Computed values

* an extra Cu atom in fluorosilicate glass (SiOF) with 7% F, charge +1, Fermi level at mid-gap, mean over cells' lowest sites: PBEsol on r2SCAN geometries (remark: not checked against measurements; the glass is a bond-switching model) insertion energy relative to bulk Cu 2.27 eV, E_sol (ref. free Cu atom) -1.81 eV
* tantalum nitride (TaN) (P-6m2, no. 187), V_N–H complex, H neighboring 6 Ta and 2 N, vacancy creation included, reference states: H₂(g) for added H, elemental nitrogen for removed N: PBEsol on rescaled r2SCAN geometries (remark: not checked against measurements) dissolution energy neglecting zero-point vibrations 5.26 eV, solution energy E_sol with r²SCAN ZPE 5.23 eV
* NbC (Fm-3m), interstitial Mo: RPBE on r2SCAN geometries (remark: not checked against measurements; the ideal crystal is unstable in this method) E_sol(Mo) vs. bulk Mo 9.08 eV
* an extra Cu atom in amorphous As2Se3, charge -1, Fermi level at mid-gap, mean over cells' lowest sites: DD-PBE0 on r2SCAN geometries (remark: not checked against measurements; a learned potential made the glass; the guest binds to a flaw of the glass in some cells) E_sol (ref. free Cu atom) -3.43 eV
* amorphous HfO2, one H2 molecule, at one cell's lowest site, centred 2.41 Å from the nearest atom of the undisturbed glass, closest contact H to O 2.20 Å: r2SCAN on r2SCAN+rVV10 geometries (remark: not checked against measurements; a learned potential made the glass; for the intact gas, which may also react with the glass) incorporation energy E_inc (free-gas reference, negative means bound) 0.09 eV
* Ti (P6₃/mmc, no. 194), bound vacancy–oxygen pair, O coordination: 5 Ti, incl. E_f(vacancy), O source: H₂O, H₂ released: r2SCAN+rVV10 on rescaled r2SCAN geometries (remark: not checked against measurements; a site further from the vacancy may bind it more) dissolution energy neglecting zero-point vibrations -1.24 eV, solution energy E_sol with r²SCAN ZPE -1.47 eV
* Hf (P6₃/mmc, no. 194), interstitial N (Nᵢ), preferred site, N with 6 Hf nearest neighbors, NH₃ as N source and H₂ as by-product: r²SCAN (remark: this method missed its lab check on heats of solution) dissolution energy neglecting zero-point vibrations -3.32 eV, dissolution energy including zero-point vibrational energy -3.75 eV
* a-SiCN:H with 39 at.% H (modeled as Si₃₆N₂₂C₂₈H₅₄), one HCl molecule, lowest-energy solute site in one amorphous cell, centred 2.79 Å from the nearest atom of the solute-free host, minimum solute–host separation r(H–H) = 1.54 Å: rev-vdW-DF2 on r2SCAN+rVV10 geometries (remark: not checked against measurements; the glass is a bond-switching model; for the intact gas, which may also react with the glass) incorporation energy E_inc (free-gas reference, negative means bound) -0.48 eV
* tungsten silicide (WSi₂) (I4/mmm, no. 139), La on the W site (La_W): PBEsol on r2SCAN geometries (remark: not checked against measurements; may not be converged with the cell's size) La impurity formation energy, referenced to bulk La and bulk W 5.79 eV
* a-Si₂N₂O, one Ne atom, most stable site in a single supercell, center 2.56 Å from the nearest unperturbed host atom, shortest guest–host distance d(Ne–O) = 2.62 Å: rev-vdW-DF2 on r2SCAN+rVV10 geometries (remark: not checked against measurements; a learned potential made the glass) incorporation energy E_inc (free-gas reference, negative means bound) 0.07 eV
* intermetallic Al₃Sc (Pm-3m, no. 221), Zn on the Sc site (Zn_Sc): PBEsol on r2SCAN geometries (remark: not checked against measurements) Zn impurity formation energy, referenced to bulk Zn and bulk Sc 2.75 eV
* interstitially incorporated Al in amorphous Al₂SiO₅, q = +3, EF = Eg/2 above the VBM, average of the lowest-energy sites of all cells: DD-PBE0 on r2SCAN geometries (remark: not checked against measurements; a learned potential made the glass) E_sol (ref. free Al atom) -6.23 eV
* interstitial Al in a bond-switching model of normal-density amorphous SiO₂, q = +3, EF = Eg/2 above the VBM, average of the lowest-energy sites of all cells: r²SCAN (remark: not checked against measurements; the glass is a bond-switching model) insertion energy relative to bulk Al 4.17 eV, E_sol (ref. free Al atom) 0.58 eV
* organosilicate glass (SiCOH) with two methyl groups to three Si (modelled as Si27C18O45H54), one Kr atom, at one cell's lowest site, centred 3.06 Å from the nearest atom of the undisturbed glass, closest contact Kr to H 3.27 Å: rev-vdW-DF2 on r2SCAN+rVV10 geometries (remark: not checked against measurements; the glass is a bond-switching model) incorporation energy E_inc (free-gas reference, negative means bound) -0.24 eV
* hydrogenated amorphous silicon carbonitride (SiCN:H) with 21% H (modelled as Si46N32C26H28), one Ne atom, at one cell's lowest site, centred 2.21 Å from the nearest atom of the undisturbed glass, closest contact Ne to H 2.22 Å: rev-vdW-DF2 on r2SCAN+rVV10 geometries (remark: not checked against measurements; the glass is a bond-switching model) incorporation energy E_inc (free-gas reference, negative means bound) -0.02 eV
* Cu (Fm-3m), O trapped at a vacancy, O next to 4 Cu, including the vacancy's formation, O taken from O2 gas: r²SCAN (remark: not checked against measurements) dissolution energy neglecting zero-point vibrations 0.33 eV, dissolution energy including zero-point vibrational energy 0.33 eV
* extra zinc atom in amorphous SiOₓ where x = 1.5, q = +1, EF = Eg/2 above the VBM, average of the lowest-energy sites of all cells: PBEsol on r2SCAN geometries (remark: not checked against measurements; the glass is a bond-switching model) insertion energy relative to bulk Zn 2.93 eV, E_sol (ref. free Zn atom) 1.34 eV
* interstitially incorporated Ge in amorphous Al₂O₃, q = +4, EF = Eg/2 above the VBM, average of the lowest-energy sites of all cells: PBEsol on r2SCAN geometries (remark: not checked against measurements; a learned potential made the glass; this method may prefer other sites) insertion energy relative to bulk Ge 3.43 eV, E_sol (ref. free Ge atom) -0.72 eV
* Ta (Im-3m, no. 229), bound vacancy–fluorine pair, F coordination: 5 Ta, incl. E_f(vacancy), F source: HF, H₂ released: r2SCAN+rVV10 on rescaled r2SCAN geometries (remark: not checked against measurements) dissolution energy neglecting zero-point vibrations 2.16 eV, solution energy E_sol with r²SCAN ZPE 2.09 eV
* Ni (Fm-3m, no. 225), bound vacancy–carbon pair, FM, C with 6 Ni neighbors, vacancy formation energy included, C chemical potential from CH₄/H₂: RPBE (remark: not checked against measurements) dissolution energy neglecting zero-point vibrations 3.30 eV, dissolution energy including zero-point vibrational energy 2.77 eV
* TiN (Fm-3m), interstitial S, most stable site, S takes a site of N and pushes that atom out, S next to 6 Ti and 6 N, host N displaced off the lattice sites, S taken from H2S with release of H2: r²SCAN (remark: not checked against measurements; the small cell strains the interstitial, raising its energy) dissolution energy neglecting zero-point vibrations 7.55 eV, dissolution energy including zero-point vibrational energy 7.49 eV
* niobium nitride (Nb₂N) (P-31m, no. 162), interstitial Mo (Moᵢ): PBEsol on r2SCAN geometries (remark: not checked against measurements; a lower, disordered structure isn't counted) E_sol(Mo) vs. bulk Mo 6.72 eV
* an extra Al atom in organosilicate glass (SiCOH) with one methyl group to three Si, charge 0, mean over cells' lowest sites: DD-PBE0 on r2SCAN geometries (remark: not checked against measurements; the glass is a bond-switching model) E_sol (ref. free Al atom) -1.22 eV
* intermetallic IrAl (Pm-3m, no. 221), interstitial F (Fᵢ), most favorable position, F surrounded by 2 Al and 2 Ir atoms, supplied by HF decomposition with H₂ evolution: PBEsol on rescaled r2SCAN geometries (remark: not checked against measurements; the real crystal is probably full of vacancies, unlike this ideal one) dissolution energy neglecting zero-point vibrations 4.78 eV, solution energy E_sol with r²SCAN ZPE 4.74 eV
* hydrogenated amorphous carbon (a-C:H) with 36% H (modelled as C96H54), one HF molecule, at one cell's lowest site, centred 2.1 Å from the nearest atom of the undisturbed glass, closest contact H to C 1.95 Å: r2SCAN+rVV10 (remark: not checked against measurements; the glass is a bond-switching model) incorporation energy E_inc (free-gas reference, negative means bound) -0.49 eV, solution-energy zero-point correction ΔE_ZPE 0.05 eV
* interstitially incorporated Cu in amorphous Hf₂Si₂O₅N₂, q = +2, EF = Eg/2 above the VBM, average of the lowest-energy sites of all cells: DD-PBE0 on r2SCAN geometries (remark: not checked against measurements; a learned potential made the glass) E_sol (ref. free Cu atom) -1.40 eV
* tantalum silicide (TaSi₂) (P6₂22, no. 180), Ge on the Si site (Ge_Si): PBEsol on r2SCAN geometries (remark: not checked against measurements) Ge impurity formation energy, referenced to bulk Ge and bulk Si 0.50 eV
* an extra Al atom in amorphous SiOₓ with x = 1.75, charge 0, mean over cells' lowest sites: PBEsol on r2SCAN geometries (remark: not checked against measurements; the glass is a bond-switching model) insertion energy relative to bulk Al 2.23 eV, E_sol (ref. free Al atom) -1.57 eV
* a-SiOCN containing 11 at.% H (Si₄₀O₄₀N₁₈C₁₀H₁₄ cell), one Ar atom, most stable site in a single supercell, center 2.78 Å from the nearest unperturbed host atom, shortest guest–host distance d(Ar–H) = 2.78 Å: rev-vdW-DF2 on r2SCAN+rVV10 geometries (remark: not checked against measurements; the glass is a bond-switching model) incorporation energy E_inc (free-gas reference, negative means bound) -0.27 eV
* tantalum aluminum carbide (Ta₂AlC) (P6₃/mmc, no. 194), W on the Ta site (W_Ta): optB86b-vdW on r2SCAN geometries (remark: not checked against measurements) W impurity formation energy, referenced to bulk W and bulk Ta 1.04 eV
* titanium silicide (TiSi₂) (Fddd, no. 70), interstitial Ru (Ruᵢ): optB86b-vdW on r2SCAN geometries (remark: not checked against measurements) E_sol(Ru) vs. bulk Ru 2.37 eV
* added Ru atom in hydrogenated amorphous silicon carbide with 42% H (SiC:H), q = -1, EF = Eg/2 above the VBM, average of the lowest-energy sites of all cells: PBEsol on r2SCAN geometries (remark: not checked against measurements; the glass is a bond-switching model) insertion energy relative to bulk Ru 1.62 eV, E_sol (ref. free Ru atom) -6.15 eV